Simulation summary

copper at the coincidence-lattice interface of rhodium (111) with the (0001) face of β-phase Si3N4, preferred site, area per solute 1.56 nm², surface cell ratio 25:3, relative rotation 30°, residual Si3N4 strain 2% / 2% by r²SCAN (remark: an idealized interface, with no sites tried inside the Si3N4) → shortest Cu-Rh distance from the solute 2.58 angstrom, shortest Cu-Si distance from the solute 2.99 angstrom, shortest Cu-N distance from the solute 3.03 angstrom, net atomic charge of the Cu solute (Bader) 0.26 e, magnetic moment of the Cu solute (Hirshfeld) 0.00 μB, Cu solute Voronoi volume 15.2 Å3